Relaxed structures from a DFT study of a free-standing 0.47 nm diameter [110] nanowire of AuAl2 (Fm-3m); 4 atoms per repeat

They can include metastable forms, forms that only their symmetry keeps from distorting, and reference structures, such as a clean host or a free molecule. Many lattices were held, and may come from another functional.

A wire (3 Al and 1 Au atoms), relaxed in PBEsol:
4
Lattice="4.2457 0 0 0 14.9 0 0 -7.45 12.9038" pbc="T F F"
Al 2.149 1.727 6.307
Au 0.025 3.017 6.435
Al 0.026 5.75 6.443
Al 2.148 4.406 6.623

A wire (3 Al and 1 Au atoms), relaxed in r2SCAN:
4
Lattice="4.2457 0 0 0 14.9 0 0 -7.45 12.9038" pbc="T F F"
Al 2.123 1.779 6.237
Au 0 3.01 6.398
Al 0 5.699 6.491
Al 2.122 4.412 6.681
